Task: estimate the B2GP-PLYP-D3(BJ)//ωB97X-D3(BJ) result for gaseous ZnEt(NMe2) (name: (dimethylamido)(ethyl)zinc) (remark: not checked against measurements; the ion is at best metastable).
Answer: electron affinity (adiabatic) -0.31 eV and anion VDE 0.58 eV

Task: estimate the B2GP-PLYP-D3(BJ)//ωB97X-D3(BJ) result for gaseous SiF3(OCH2CF3) (name: trifluoro(2,2,2-trifluoroethoxy)silane) (remark: not checked against measurements; the ion is at best metastable).
Answer: electron affinity (adiabatic) -0.30 eV and anion VDE 2.45 eV

Task: estimate the ωB97M-V//ωB97X-D3(BJ) result for gaseous PCl(OtBu) (name: (tert-butoxo)chlorophosphorus) (remark: not checked against measurements).
Answer: electron affinity (adiabatic) 1.10 eV

Q: What does r²SCAN-D4//ωB97X-D3(BJ) give for gaseous NHiPr (name: isopropylaminyl radical) (remark: this method's mean absolute error is over its lab check's limit)?
A: The electron affinity (adiabatic) is 0.61 eV.

Task: estimate the ωB97M-V//ωB97X-D3(BJ) result for gaseous SeO2F2 (name: difluorodioxoselenium).
Answer: electron affinity (adiabatic) 2.91 eV

Q: What does r²SCAN-D4//ωB97X-D3(BJ) give for gaseous Hf(NMe2)(OMe) (name: (dimethylamido)(methoxo)hafnium) (remark: not checked against measurements; more diffuse functions might bind the anion more)?
A: The electron affinity (adiabatic) is 0.38 eV and the anion VDE is 0.60 eV.

Q: What does ωB97M-V//ωB97X-D3(BJ) give for gaseous GeCl(NCMe) (name: (acetonitrile)chlorogermanium) (remark: not checked against measurements)?
A: The adiabatic EA (anion relaxes to weakly associated fragments) is 1.24 eV.

Q: What does PBE0-D3(BJ)//ωB97X-D3(BJ) give for gaseous Rh(acac)(cod) (name: (acetylacetonato)(1,5-cyclooctadiene)rhodium) (remark: not checked against measurements; the ion is at best metastable)?
A: The electron affinity (adiabatic) is -0.08 eV and the anion VDE is 0.73 eV.

Q: What does B2GP-PLYP-D3(BJ)//ωB97X-D3(BJ) give for gaseous CHF2CF2CH2F (name: 1,1,2,2,3-pentafluoropropane) (remark: not checked against measurements; the ion is at best metastable)?
A: The adiabatic EA (anion relaxes to weakly associated fragments) is 0.08 eV.

Q: What does ωB97M-V//ωB97X-D3(BJ) give for gaseous CH3NC(CH3)CHC(CH3)N (remark: not checked against measurements)?
A: The electron affinity (adiabatic) is 1.84 eV.

Q: What does CCSD(T)//ωB97X-D3(BJ) give for gaseous GaMe3(OH2) (name: aquatrimethylgallium) (remark: not checked against measurements; the ion is at best metastable; a dipole-bound anion wouldn't show in this basis)?
A: The adiabatic EA (anion relaxes to weakly associated fragments) is -0.13 eV.

Task: estimate the ωB97M-V//ωB97X-D3(BJ) result for gaseous CH3CHNH2 (remark: not checked against measurements; the ion is at best metastable).
Answer: electron affinity (adiabatic) -0.50 eV

Task: estimate the ωB97M-V//ωB97X-D3(BJ) result for gaseous Fe(SiH3)(CO)2 (name: dicarbonyl(silyl)iron) (remark: not checked against measurements; a ground state's spin is unsure; spin-contaminated).
Answer: electron affinity (adiabatic) 1.89 eV

Task: estimate the B2GP-PLYP-D3(BJ)//ωB97X-D3(BJ) result for gaseous ZrClBr (name: bromochlorozirconium) (remark: not checked against measurements; a ground state's spin is unsure).
Answer: electron affinity (adiabatic) 1.50 eV and anion VDE 1.53 eV

Q: What does PBE0-D3(BJ)//ωB97X-D3(BJ) give for gaseous CF3CF2CH3 (name: 1,1,1,2,2-pentafluoropropane) (remark: not checked against measurements; the ion is at best metastable)?
A: The adiabatic electron affinity (AEA) with a strongly stretched anion geometry is -0.85 eV and the negative-ion vertical detachment energy (ion considerably stretched) is 2.43 eV.

Task: estimate the ωB97M-V//ωB97X-D3(BJ) result for gaseous NbBr (name: niobium monobromide) (remark: not checked against measurements; a ground state's spin is unsure).
Answer: electron affinity (adiabatic) 1.12 eV and anion VDE 1.22 eV

Q: What does ωB97M-V//ωB97X-D3(BJ) give for gaseous RhCp(cod) (name: (1,5-cyclooctadiene)(cyclopentadienyl)rhodium) (remark: not checked against measurements; the ion is at best metastable)?
A: The electron affinity (adiabatic) is -0.26 eV and the anion VDE is 0.28 eV.

Task: estimate the r²SCAN-D4//ωB97X-D3(BJ) result for gaseous BH2 (name: boron dihydride) (remark: not checked against measurements; a ground state's spin is unsure).
Answer: electron affinity (adiabatic) 0.49 eV and anion VDE 0.47 eV

Task: estimate the ωB97M-V//ωB97X-D3(BJ) result for gaseous PMe(SMe) (name: (methanethiolato)(methyl)phosphorus) (remark: not checked against measurements).
Answer: electron affinity (adiabatic) 1.09 eV

Task: estimate the CCSD(T)//ωB97X-D3(BJ) result for gaseous SiH2(nPr) (name: dihydrido(propyl)silicon).
Answer: electron affinity (adiabatic) 1.25 eV

Q: What does CCSD(T)//ωB97X-D3(BJ) give for gaseous CH2SiMe3 (name: trimethylsilylmethyl radical)?
A: The electron affinity (adiabatic) is 0.91 eV.

Q: What does PBE0-D3(BJ)//ωB97X-D3(BJ) give for gaseous TeF6 (name: tellurium hexafluoride) (remark: this method's mean absolute error is over its lab check's limit)?
A: The electron affinity (adiabatic) is 3.28 eV.

Q: What does PBE0-D3(BJ)//ωB97X-D3(BJ) give for gaseous Ni(dmamp) (name: (1-dimethylamino-2-methyl-2-propoxo)nickel) (remark: not checked against measurements; a ground state's spin is unsure)?
A: The electron affinity (adiabatic) is 0.38 eV and the anion VDE is 0.54 eV.

Q: What does PBE0-D3(BJ)//ωB97X-D3(BJ) give for gaseous Si(iBu)F3 (name: trifluoro(isobutyl)silane) (remark: this method's mean absolute error is over its lab check's limit; the ion is at best metastable; a dipole-bound anion wouldn't show in this basis)?
A: The electron affinity (adiabatic) is -0.75 eV.

Task: estimate the CCSD(T)//ωB97X-D3(BJ) result for gaseous LuI (name: lutetium monoiodide) (remark: not checked against measurements; includes a large, rough spin-orbit shift; more diffuse functions might bind the anion more).
Answer: electron affinity (adiabatic) 0.50 eV

Q: What does B2GP-PLYP-D3(BJ)//ωB97X-D3(BJ) give for gaseous NbF (name: niobium monofluoride) (remark: not checked against measurements; a ground state's spin is unsure)?
A: The electron affinity (adiabatic) is 0.86 eV and the anion VDE is 0.89 eV.

Q: What does CCSD(T)//ωB97X-D3(BJ) give for gaseous B2H6 (name: diborane) (remark: not checked against measurements; the ion is at best metastable)?
A: The adiabatic electron affinity including structural rearrangement of the anion is -0.18 eV and the vertical detachment energy (VDE) of the structurally rearranged anion is 2.82 eV.

Task: estimate the CCSD(T)//ωB97X-D3(BJ) result for gaseous TeMe2 (name: dimethyltellurium) (remark: not checked against measurements; the ion is at best metastable).
Answer: electron affinity (adiabatic) -0.44 eV and anion VDE 0.29 eV

Q: What does ωB97M-V//ωB97X-D3(BJ) give for gaseous Mg(SiH3) (name: (silyl)magnesium) (remark: not checked against measurements)?
A: The electron affinity (adiabatic) is 1.29 eV.

Q: What does PBE0-D3(BJ)//ωB97X-D3(BJ) give for gaseous TeH(SiMe3) (name: hydrido(trimethylsilyl)tellurium) (remark: not checked against measurements; the ion is at best metastable)?
A: The electron affinity (adiabatic) is -0.17 eV and the anion VDE is 1.42 eV.

Task: estimate the ωB97M-V//ωB97X-D3(BJ) result for gaseous CF3CH2OCF2 (remark: not checked against measurements).
Answer: electron affinity (adiabatic) 1.84 eV

Task: estimate the B2GP-PLYP-D3(BJ)//ωB97X-D3(BJ) result for gaseous MoO2Cl (name: chlorodioxomolybdenum) (remark: not checked against measurements; a ground state's spin is unsure).
Answer: electron affinity (adiabatic) 2.28 eV